First-principles data

Within RPBE//rev-vdW-DF2, the elementary step Si2Cl6* → SiCl2SiCl3* + Cl* on the Si termination of Mo3Si(110) at 14.8 nm⁻² F precoverage (in-plane cell area 1.35 nm²) (remark: the surface itself rearranges; the layer rearranges into a lower form than its reference; the layer has a lower arrangement that the search missed; counts from the reactant's rearranged layer; the top may be too high, as its layer is in a higher form than the reactant's; may include a further rebuilding of the surface; a lower path may have been missed; the reactant is unbound in this method, so this means little) is found to have an intrinsic activation energy of the surface step, from the adsorbed reactant of 4.10 eV. Within RPBE//r²SCAN+rVV10, the etch step (*NH)2(*O)SiF + HF(g) + NH3(g) → (*NH)2SiF2 + *OH + NH3(g) (HF breaking the Si-O back bond, with NH3 as the proton's relay; NH in place of two of the site's O neighbours) on α-cristobalite SiO2(101) slab terminated by 4.9 single Si–OH groups per nm² of surface (simulation cell of 1.63 nm²) (remark: r2SCAN+rVV10 missed its lab check on barriers; a higher saddle may lie on the way; the saddle covers only a later part of the step) is found to have a transition-state energy relative to the separated reactants of 0.41 eV. F at the Ru(0001)/TiN(111) coincidence interface with N-terminated TiN (solute coverage 1 atom per 1.01 nm², 16:13 coincidence cell, 13.9° rotation, TiN strained 0.3% and 0.3%) was studied in r²SCAN (remark: not checked against measurements; an idealized interface, with no sites tried inside the TiN), where its E_seg^FS, solute from a bulk substitutional site in Ru to the Ru fracture surface (negative = binding) equals -5.02 eV. An O atom (bonded to 2 Ga and 1 Zn; 3.58 Å from the defect) at an O vacancy (charge 0; the missing O was bonded to 2 Ga and 1 Zn; nearest metals Ga at 1.5 Å, Ga at 1.6 Å, Zn at 3.3 Å, Ga at 3.3 Å and Ga at 3.5 Å) in amorphous Ga-Zn oxide (Ga:Zn = 2:1) was studied in HSE06 on r²SCAN geometries (remark: such values missed their lab check; a learned potential made the glass), where its NQCC C_Q for ¹⁷O equals 5.82 MHz. the protolytic elimination of CH4 from SiHI(CH3)2 + HI to form SiHI2CH3 in the gas phase was studied in ωB97X-D3(BJ), where its internuclear separation of the reacting Si–C bond in the first reactant equals 1.86 Å, its Mayer's bond order for the reacting silicon-carbon bond in the first-listed reactant equals 1.14, its Hirshfeld stockholder charge of the first reactant's silicon atom equals 0.33 e, its length of the reacting H–I bond in the second reactant equals 1.61 Å and its MBO(H–I) for the reacting bond in the second reactant equals 0.99. The reaction Si-O + HCl → Si-Cl + H-O of one molecule with one Si-O bond in Si40O70 model of amorphous SiOₓ with x = 1.75 (one Si–O–Si linkage of 146° picked for low TS energy, reacting bond 1.65 Å, with 3 O and 1 Si on the attacked Si and 2 Si on the leaving O) was studied in r²SCAN+rVV10 (remark: this method missed its lab check on reaction energies; the glass is a bond-switching model), where its reaction energy relative to the gas-phase molecule and the pristine glass (negative = exothermic) equals -0.12 eV. Within RPBE, a single Ta adatom on Mo(110) under 1.5% of biaxial tension (remark: the same calculation in r2SCAN+rVV10 missed its lab check on metal adatoms) is found to have an adsorption energy referenced to the isolated gas-phase atom (negative if bound) of -6.438 eV. interstitial O near SiO2 on polar Al0.25Ga0.75N faces (0.4 Å into the amorphous SiO2 from interface 2, the N face, (000-1), of Al0.25Ga0.75N against SiO2, bonded to 1 N + 1 Si at charge +1, bonded to 1 Al + 1 Ga + 1 Si at charge -2) was studied in HISS (remark: one site in one model; shallow levels aren't counted; includes a wider rearrangement of the stack), where its thermodynamically stable charge state for EF at the Al0.25Ga0.75N valence band maximum equals 1 e and its equilibrium charge state with EF at the conduction band edge of Al0.25Ga0.75N equals -2 e. Within DD-PBE0 on HSE06 geometries, Cr on Hf's site in HfZrO4 (Pc) (polar orthorhombic phase, Hf and Zr in alternate (001) planes, charge -2, spin 2, about C1 symmetry, nucleus: Cr with 5 O at 2.05 to 2.28 Å, part of the defect and with the most spin) is found to have a net unpaired spin inside the atomic Voronoi polyhedron of 3.711 electrons. Within HSE, O-site N complexed with added H near the boundary between amorphous Al2O3 and the (001) face of bixbyite In2O3 (2.5 Å away from interface 1, within the bixbyite In2O3) (remark: one site in one model; the passivant doesn't stay bonded at the defect; its depth differs with its charge) is found to have a spin-only total magnetic moment of the supercell, charge state +4 of 0.00 Bohr magnetons. Within HSE06 (partly with r²SCAN force constants) + T-matrix, substitutional Mn on the Zn site in wurtzite OZn (P6_3mc) (q = +1, 4 unpaired spins) (remark: not checked against measurements; the defect's scattering is probably a little low; a charged defect's resonance can depend on the cell's size; leaves out scattering by the defect's spin or reorientation; from a small supercell, whose images affect the defect strongly) is found to have a lowest resonance frequency in phonon scattering from the phase shifts, including broad resonances of 2.5 THz. AlCl3* → AlCl2* + Cl* on Al/Rh-terminated RhAl(110) with 5.9 Cl/nm² preadsorbed (in-plane cell area 1.01 nm²) was studied in RPBE//rev-vdW-DF2 (remark: an adsorbed state may be short-lived; the saddle has no imaginary mode on a rigid slab; the layer rearranges into a higher form than its reference, and a lower one may exist; the reactant is unbound in this method, so this means little), where its intrinsic activation energy of the surface step, from the adsorbed reactant equals 0.50 eV. Within r²SCAN+rVV10, a C atom (in C5HCuF6O2; bonded to 3 F and C; one of 2 alike) of the adsorbed product of the step Si-H* + Cu(hfac)2 → Si-Cu(hfac)* + Hhfac on silicon (100) surface in the 2×1 reconstruction with one hydrogen atom bonded to each dimer atom (coverage = 0.85/nm2) (remark: the product may have lower forms) is found to have an internuclear distance of the carbon-fluorine bond of 1.34 Å, a C-C bond distance of 1.54 Å and a Δz above the uppermost heavy atom of the adsorbate-free surface of 4.8 Å. Within HSE, Li on Al's site in alpha-Al2O3 (R-3c) (charge -1, spin 1/2, about C1 symmetry, nucleus: O with 4 Al at 1.87 to 2.01 Å, 2.49 Å from the atom with the most spin) is found to have an isotropic hyperfine interaction with the oxygen-17 nucleus of -17.0 MHz, an axial component of the ¹⁷O hyperfine tensor, (A∥ − A_iso)/2 of -19.8 MHz, a nuclear quadrupole coupling constant of ¹⁷O of -1.04 MHz, an EFG asymmetry parameter η of 0.80, a net unpaired spin inside the atomic Voronoi polyhedron of 0.111 electrons and a s-orbital spin population in the atom's PAW sphere of 0.003 electrons. Within r²SCAN, an O atom (bonded to 2 In and 1 Zn; 3.69 Å from the defect) at an O vacancy holding one H (charge +1; as H on metal; the missing O was bonded to 2 In and 2 Zn; nearest metals Zn at 2.2 Å, Zn at 2.3 Å, In at 2.3 Å, In at 2.6 Å and In at 3.0 Å) in a-InZnO (In:Zn = 2:1) (remark: such values missed their lab check; a learned potential made the glass) is found to have a NQCC C_Q for ¹⁷O of 4.66 MHz and an EFG asymmetry parameter η of 0.35. Within r²SCAN, O at a vacancy trap on the Ru sublattice of Ru-Ti compound RuTi (Pm-3m) (O with 1 Ru and 4 Ti neighbors) (remark: rough, from a coarse k-mesh) is found to have a relaxation volume of -0.5 Å³.